Computed values

According to SevenNet-0+D3(BJ) (machine-learned potential), rhombohedral NaNbS3 (sodium niobium sulfide) (space group No. 148) has a V/N of 22.0 A^3/atom.
At the PBEsol level, Na2BrCl (space group P4/mmm) (1 + 1 superlattice) shows a V/N of 24.0 A^3/atom.
According to HSE06, orthorhombic CsAuHgTe2 (cesium gold mercury telluride) (space group No. 67) has a V/N of 39.0 A^3/atom.
According to SOGGA, tetragonal CdMnP (cadmium manganese phosphide) (space group No. 129) has a V/N of 14.5 A^3/atom.